{"formula": "RbKGeTeSe2", "sg": "C2/m", "xc": "r2SCAN+rVV10", "mean atoms-in-molecules (AIM) charge on Rb [e]": 0.81, "mean atoms-in-molecules (AIM) charge on K [e]": 0.84, "mean atoms-in-molecules (AIM) charge on Ge [e]": 0.79, "mean atoms-in-molecules (AIM) charge on Te [e]": -0.55, "mean atoms-in-molecules (AIM) charge on Se [e]": -0.94}
{"formula": "Ga12PdMg3", "sg": "P4/mmm", "xc": "r²SCAN", "mean atoms-in-molecules (AIM) charge on Mg [e]": 1.58, "mean atoms-in-molecules (AIM) charge on Pd [e]": -0.55, "mean atoms-in-molecules (AIM) charge on Ga [e]": -0.35}
{"formula": "niobium carbide", "sg": "P63/mmc", "xc": "r²SCAN", "mean atoms-in-molecules (AIM) charge on Nb [e]": 1.81, "mean atoms-in-molecules (AIM) charge on C [e]": -1.81}
{"formula": "Rh4La2LiP3", "sg": "P-4m2", "xc": "r²SCAN", "mean atoms-in-molecules (AIM) charge on Li [e]": 0.84, "mean atoms-in-molecules (AIM) charge on La [e]": 1.56, "mean atoms-in-molecules (AIM) charge on Rh [e]": -0.55, "mean atoms-in-molecules (AIM) charge on P [e]": -0.58}
{"formula": "PaIn2TlSe4", "sg": "P2/m", "xc": "r2SCAN+rVV10", "mean atoms-in-molecules (AIM) charge on Tl [e]": 0.50, "mean atoms-in-molecules (AIM) charge on In [e]": 0.76, "mean atoms-in-molecules (AIM) charge on Pa [e]": 2.03, "mean atoms-in-molecules (AIM) charge on Se [e]": -1.01}
{"formula": "CdAgPu", "sg": "P-6m2", "xc": "r²SCAN", "mean atoms-in-molecules (AIM) charge on Pu [e]": 0.92, "mean atoms-in-molecules (AIM) charge on Ag [e]": -0.59, "mean atoms-in-molecules (AIM) charge on Cd [e]": -0.33}
{"formula": "K2CaPuO6", "sg": "Fm-3m", "xc": "r²SCAN", "mean atoms-in-molecules (AIM) charge on K [e]": 0.87, "mean atoms-in-molecules (AIM) charge on Ca [e]": 1.61, "mean atoms-in-molecules (AIM) charge on Pu [e]": 2.82, "mean atoms-in-molecules (AIM) charge on O [e]": -1.03}
{"formula": "OsLi8O6", "sg": "P-1", "xc": "r²SCAN", "mean atoms-in-molecules (AIM) charge on Li [e]": 0.88, "mean atoms-in-molecules (AIM) charge on Os [e]": 1.84, "mean atoms-in-molecules (AIM) charge on O [e]": -1.48}
{"formula": "In2Cu2PtPdZr2", "sg": "P-4m2", "xc": "r²SCAN", "mean atoms-in-molecules (AIM) charge on Zr [e]": 1.63, "mean atoms-in-molecules (AIM) charge on Pd [e]": -1.19, "mean atoms-in-molecules (AIM) charge on Pt [e]": -1.63, "mean atoms-in-molecules (AIM) charge on Cu [e]": -0.44, "mean atoms-in-molecules (AIM) charge on In [e]": 0.23}
{"formula": "CdH2SCl2", "sg": "Cmc21", "xc": "r2SCAN+rVV10", "mean atoms-in-molecules (AIM) charge on Cd [e]": 1.14, "mean atoms-in-molecules (AIM) charge on H [e]": 0.10, "mean atoms-in-molecules (AIM) charge on S [e]": -0.06, "mean atoms-in-molecules (AIM) charge on Cl [e]": -0.64}
{"formula": "FeMgAg2F7 weberite", "xc": "r2SCAN+U", "mean atoms-in-molecules (AIM) charge on Ag [e]": 0.82, "mean atoms-in-molecules (AIM) charge on Mg [e]": 1.80, "mean atoms-in-molecules (AIM) charge on Fe [e]": 2.15, "mean atoms-in-molecules (AIM) charge on F [e]": -0.80}
{"formula": "LiGe2O2(AsO4)", "sg": "C2/c", "xc": "r²SCAN", "mean atoms-in-molecules (AIM) charge on Li [e]": 0.91, "mean atoms-in-molecules (AIM) charge on Ge [e]": 2.50, "mean atoms-in-molecules (AIM) charge on As [e]": 1.83, "mean atoms-in-molecules (AIM) charge on O [e]": -1.29}